* W₂Cu [No. 69]: LDA (VWN) N(E) within ~0.2 eV of EF 0.617 states/eV per atom, average Fermi velocity 5.543 10⁵ m/s
* Mg₂Cd₃SeTe₄ [No. 160], +2.4% biaxial strain in the (10-10) plane: PET-MAD-S 1.6 (machine-learned potential) lowest q = 0 optical phonon frequency ν_opt (minus sign if imaginary) 22.74 1/cm